Computed values

Compound & System & Functional & Remark & Result \\
\hline
a-InGaZnO (In:Ga:Zn = 3:1:2) & In atom (bonded to 6 O; 3.22 Å from the defect) at an O vacancy with one H 3.3 Å away (charge -1; as H on metal; the missing O was bonded to 3 In and 1 Zn; the metals nearest to the vacant site are In at 1.7 Å, In at 2.1 Å, In at 2.5 Å, In at 2.7 Å and Zn at 3.7 Å) & HSE06 on r2SCAN geometries & such values missed their lab check, which had only other elements; a learned potential made the glass; it may ionize in a larger cell; metals trap two of the electrons, and in HSE06 such forms are almost never as stable as charge +1 & C_Q (e²qQ/h) of ¹¹⁵In 182 MHz \\
amorphous ternary oxide containing indium and gallium in a mole ratio of 2 to 1 & In atom (bonded to 7 O; to 6 O without the defect; 2.56 Å from the defect) at interstitial H (charge +1; as a hydroxyl; nearest metals In at 2.5 Å, In at 2.6 Å, Ga at 2.6 Å, In at 3.0 Å and In at 3.3 Å) & HSE06 on r2SCAN geometries & such values missed their lab check, which had only other elements; a learned potential made the glass; the sign means little, as η is near 1 & C_Q (e²qQ/h) of ¹¹⁵In 255 MHz \\
a-InGaZnO (In:Ga:Zn = 3:2:1) & In atom (with a share of the trapped electrons; neighbours O at 2.17, 2.18, 2.23, 2.25 and 2.27 Å; nearest metal Ga at 2.70 Å; 4.92 Å from the defect) at an O vacancy holding one H (charge -1; as H on metal; the missing O was bonded to 1 In and 2 Ga; nearest metals Ga at 1.8 Å, In at 2.4 Å, Ga at 2.8 Å, In at 3.4 Å and Ga at 3.5 Å) & r²SCAN & such values missed their lab check, which had only other elements; a learned potential made the glass; it may ionize in a larger cell; metals trap two of the electrons, and in HSE06 such forms are almost never as stable as charge +1 & C_Q (e²qQ/h) of ¹¹⁵In 129 MHz; electric field gradient asymmetry parameter 0.77 \\
glassy In$_2$O$_3$ & In atom (with a share of the trapped electrons; neighbours O at 2.09, 2.09, 2.14 and 2.63 Å; nearest metal In at 2.88 Å; 2.19 Å from the defect) at an O vacancy (charge 0; the missing O was bonded to 4 In; nearest metals In at 1.7 Å, In at 2.2 Å, In at 2.3 Å, In at 2.6 Å and In at 3.8 Å) & r²SCAN & such values missed their lab check, which had only other elements; a learned potential made the glass; it may ionize in a larger cell; includes a lasting rearrangement of the glass & C_Q (e²qQ/h) of ¹¹⁵In 224 MHz; electric field gradient asymmetry parameter 0.75 \\
amorphous ternary oxide containing indium and gallium in a mole ratio of 3 to 1 & In atom (bonded to 7 O; 3.89 Å from the defect) at interstitial H (charge -1; as H on metal; nearest metals Ga at 1.6 Å, Ga at 2.9 Å, In at 2.9 Å, In at 3.0 Å and Ga at 3.2 Å) & HSE06 on r2SCAN geometries & such values missed their lab check, which had only other elements; a learned potential made the glass; usually not the lowest form at this charge & C_Q (e²qQ/h) of ¹¹⁵In -189 MHz \\
amorphous ternary oxide containing indium and zinc in a mole ratio of 2 to 1 & In atom (bonded to 5 O; to 6 O without the defect; 3.23 Å from the defect) at interstitial H (charge -1; as H on metal; nearest metals In at 1.8 Å, In at 1.9 Å, Zn at 2.9 Å, In at 3.0 Å and In at 3.2 Å) & LAK on r2SCAN geometries & such values missed their lab check, which had only other elements; a learned potential made the glass; usually not the lowest form at this charge & C_Q (e²qQ/h) of ¹¹⁵In -260 MHz \\
a-InGaZnO (In:Ga:Zn = 2:1:3) & In atom (with a share of the trapped electrons; neighbours O at 2.16, 2.26, 2.33, 2.40 and 2.42 Å; nearest metal Zn at 2.77 Å; 3.04 Å from the defect) at interstitial H (charge -1; as a hydroxyl; nearest metals Zn at 2.2 Å, In at 2.4 Å, In at 2.6 Å, Zn at 2.7 Å and Zn at 2.8 Å) & HSE06 on r2SCAN geometries & such values missed their lab check, which had only other elements; a learned potential made the glass; it may ionize in a larger cell; metals trap two of the electrons, and in HSE06 such forms are almost never as stable as charge +1 & C_Q (e²qQ/h) of ¹¹⁵In -289 MHz; electric field gradient asymmetry parameter 0.31 \\
amorphous In-Ga-Zn oxide (In:Ga:Zn = 5:1:6) & In atom (with a share of the trapped electrons; neighbours O at 2.16, 2.23 and 2.29 Å; nearest metal Zn at 2.89 Å; 2.73 Å from the defect) at interstitial H (charge -1; as a hydroxyl; nearest metals Zn at 2.5 Å, Zn at 2.6 Å, Ga at 2.7 Å, In at 2.7 Å and In at 2.8 Å) & r²SCAN & such values missed their lab check, which had only other elements; a learned potential made the glass; it may ionize in a larger cell; metals trap two of the electrons, and in HSE06 such forms are almost never as stable as charge +1; includes a lasting rearrangement of the glass; the sign means little, as η is near 1 & C_Q (e²qQ/h) of ¹¹⁵In 239 MHz; electric field gradient asymmetry parameter 0.85 \\
amorphous ternary oxide containing indium and zinc in a mole ratio of 5 to 1 & In atom (bonded to 6 O; 3.94 Å from the defect) at an O vacancy holding one H (charge -1; as H on metal; the missing O was bonded to 4 In; nearest metals In at 2.0 Å, In at 2.2 Å, In at 2.3 Å, In at 2.4 Å and Zn at 3.3 Å) & HSE06 on r2SCAN geometries & such values missed their lab check, which had only other elements; a learned potential made the glass; it may ionize in a larger cell; metals trap two of the electrons, and in HSE06 such forms are almost never as stable as charge +1 & C_Q (e²qQ/h) of ¹¹⁵In 204 MHz \\
amorphous ternary oxide containing indium and gallium in a mole ratio of 1 to 2 & In atom (with a share of the trapped electrons; neighbours O at 2.13, 2.24, 2.27 and 2.44 Å; nearest metal In at 2.94 Å; 1.9 Å from the defect) at an O vacancy holding one H (charge -1; as H on metal; the missing O was bonded to 2 In and 1 Ga; nearest metals In at 1.9 Å, In at 1.9 Å, Ga at 1.9 Å, In at 3.3 Å and Ga at 3.5 Å) & LAK on r2SCAN geometries & such values missed their lab check, which had only other elements; a learned potential made the glass; metals trap two of the electrons, and in HSE06 such forms are almost never as stable as charge +1 & C_Q (e²qQ/h) of ¹¹⁵In -369 MHz; electric field gradient asymmetry parameter 0.28 \\
a-InGaZnO (In:Ga:Zn = 10:1:1) & In atom (bonded to 6 O; to 7 O without the defect; 2.39 Å from the defect) at an O vacancy (charge +2; the missing O was bonded to 2 In and 1 Ga; nearest metals Ga at 2.1 Å, In at 2.4 Å, In at 2.4 Å, Zn at 2.9 Å and In at 3.5 Å) & LAK on r2SCAN geometries & such values missed their lab check, which had only other elements; a learned potential made the glass; the sign means little, as η is near 1 & C_Q (e²qQ/h) of ¹¹⁵In -206 MHz \\
amorphous ternary oxide containing indium and gallium in a mole ratio of 1 to 1 & In atom (bonded to 5 O; 3.72 Å from the defect) at an O vacancy with one H 3.3 Å away (charge -1; as H on metal; the missing O was bonded to 1 In and 2 Ga; the metals nearest to the vacant site are In at 1.5 Å, Ga at 1.7 Å, Ga at 2.7 Å, Ga at 3.5 Å and In at 3.7 Å) & r²SCAN & such values missed their lab check, which had only other elements; a learned potential made the glass; metals trap two of the electrons, and in HSE06 such forms are almost never as stable as charge +1 & C_Q (e²qQ/h) of ¹¹⁵In 150 MHz; electric field gradient asymmetry parameter 0.54 \\
amorphous In-Ga-Zn oxide (In:Ga:Zn = 3:1:1) & In atom (bonded to 6 O; 3.94 Å from the defect) at an O vacancy with one H 4.0 Å away (charge -1; as H on metal; the missing O was bonded to 2 In and 2 Zn; the metals nearest to the vacant site are Ga at 1.6 Å, In at 1.6 Å, Zn at 2.1 Å, Ga at 3.2 Å and Zn at 3.4 Å) & LAK on r2SCAN geometries & such values missed their lab check, which had only other elements; a learned potential made the glass; it may ionize in a larger cell; metals trap two of the electrons, and in HSE06 such forms are almost never as stable as charge +1 & C_Q (e²qQ/h) of ¹¹⁵In -123 MHz \\
a-InGaZnO (In:Ga:Zn = 2:3:1) & In atom (with a share of the trapped electrons; neighbours O at 2.16, 2.19 and 2.28 Å; nearest metal In at 2.95 Å; 2.47 Å from the defect) at interstitial H (charge -1; as a hydroxyl; nearest metals Zn at 2.4 Å, In at 2.5 Å, In at 2.5 Å, Ga at 2.7 Å and Ga at 2.7 Å) & LAK on r2SCAN geometries & such values missed their lab check, which had only other elements; a learned potential made the glass; metals trap two of the electrons, and in HSE06 such forms are almost never as stable as charge +1 & C_Q (e²qQ/h) of ¹¹⁵In -329 MHz; electric field gradient asymmetry parameter 0.56 \\
amorphous In-Ga-Zn oxide (In:Ga:Zn = 2:1:2) & In atom (bonded to 6 O; 3.72 Å from the defect) at interstitial H (charge +1; as a hydroxyl; nearest metals Zn at 2.5 Å, In at 2.7 Å, Zn at 2.7 Å, In at 2.8 Å and In at 3.5 Å) & LAK on r2SCAN geometries & such values missed their lab check, which had only other elements; a learned potential made the glass; includes a lasting rearrangement of the glass; the sign means little, as η is near 1 & C_Q (e²qQ/h) of ¹¹⁵In -78 MHz \\
a-InGaZnO (In:Ga:Zn = 1:2:1) & In atom (bonded to 6 O; 3.66 Å from the defect) at interstitial H (charge +1; as a hydroxyl; nearest metals Ga at 2.3 Å, In at 2.6 Å, Ga at 2.8 Å, Ga at 2.8 Å and Ga at 2.9 Å) & r²SCAN & such values missed their lab check, which had only other elements; a learned potential made the glass & C_Q (e²qQ/h) of ¹¹⁵In 126 MHz; electric field gradient asymmetry parameter 0.28 \\
amorphous In-Zn oxide (In:Zn = 1:2) & In atom (bonded to 5 O and 1 H; to 5 O without the defect; 1.92 Å from the defect) at interstitial H (charge -1; as H on metal; nearest metals Zn at 1.9 Å, In at 1.9 Å, Zn at 1.9 Å, Zn at 3.2 Å and Zn at 3.2 Å) & HSE06 on r2SCAN geometries & such values missed their lab check, which had only other elements; a learned potential made the glass; usually not the lowest form at this charge; includes a lasting rearrangement of the glass & C_Q (e²qQ/h) of ¹¹⁵In 297 MHz \\
low-density a-InGaZnO$_4$ (ρ = 5.53 g/cm³) & In atom (bonded to 4 O; to 5 O without the defect; 3.31 Å from the defect) at an O vacancy with one H 2.7 Å away (charge -1; as H on metal; the missing O was bonded to 2 In and 1 Zn; the metals nearest to the vacant site are Zn at 1.7 Å, In at 1.7 Å, In at 2.3 Å, Zn at 3.2 Å and In at 3.3 Å) & HSE06 on r2SCAN geometries & such values missed their lab check, which had only other elements; a learned potential made the glass; metals trap two of the electrons, and in HSE06 such forms are almost never as stable as charge +1; the sign means little, as η is near 1 & C_Q (e²qQ/h) of ¹¹⁵In -249 MHz \\
amorphous In-Ga-Zn oxide (In:Ga:Zn = 5:1:3) & In atom (with a share of the trapped electrons; neighbours O at 2.19, 2.20 and 2.21 Å; nearest metal Zn at 2.75 Å; 4.07 Å from the defect) at interstitial H (charge -1; as a hydroxyl; nearest metals Zn at 2.6 Å, In at 2.6 Å, Ga at 2.6 Å, Zn at 2.6 Å and Ga at 2.7 Å) & HSE06 on r2SCAN geometries & such values missed their lab check, which had only other elements; a learned potential made the glass; it may ionize in a larger cell; metals trap two of the electrons, and in HSE06 such forms are almost never as stable as charge +1; includes a lasting rearrangement of the glass & C_Q (e²qQ/h) of ¹¹⁵In -389 MHz; electric field gradient asymmetry parameter 0.37 \\
amorphous ternary oxide containing indium and gallium in a mole ratio of 1 to 5 & In atom (bonded to 6 O; 4.00 Å from the defect) at interstitial H (charge +1; as a hydroxyl; nearest metals Ga at 2.3 Å, Ga at 2.5 Å, In at 2.8 Å, Ga at 2.8 Å and In at 3.3 Å) & LAK on r2SCAN geometries & such values missed their lab check, which had only other elements; a learned potential made the glass; includes a lasting rearrangement of the glass & C_Q (e²qQ/h) of ¹¹⁵In 209 MHz \\
a-InGaZnO (In:Ga:Zn = 1:4:1) & In atom (bonded to 6 O at 2.08 to 2.39 Å), non-defective cell, melt-quench realization 8 & r2SCAN with semicore states & such values missed their lab check, which had only other elements; a learned potential made the glass; the sign means little, as η is near 1 & C_Q (e²qQ/h) of ¹¹⁵In -195 MHz \\